(110) surface of MgF$_{2}$, ligand transfer F* + AlCl(CH3)2 → CH3* + AlFCl(CH3), which hands CH3 to a top Mg atom (originally bonded to 5 F), 1.58 nm² cell by r²SCAN+rVV10 (remark: the saddle may be that of another motion) → r(C-Mg) at the TS, bond formed 2.16 Å, r(Al-F) at the TS, bond formed 1.81 Å, r(Al-C) at the TS, bond broken 3.38 Å, lower-bound estimate of the imaginary harmonic frequency at the transition state 46 cm⁻¹